Simulation summary

| formula | system | method | remark | Co-N distance in the transition state (breaking bond) [Å] | net Bader charge on the adsorbate in the transition state [e] | zero-point correction to the forward barrier [eV] |
|---|---|---|---|---|---|---|
| Co(CO)$_{3}$(NO)* → Co(CO)$_{3}$* + NO* over CoAl(110) terminated by Al and Co, CH$_{3}$ precoverage 4.4 nm⁻² | supercell area of 0.91 nm² | rev-vdW-DF2 | the barrier may be too high, as the path starts above the reactants' lowest state; the saddle has no imaginary mode on a rigid slab; the layer rearranges into a higher form than its reference, and a lower one may exist | 2.71 | -2.31 | -0.04 |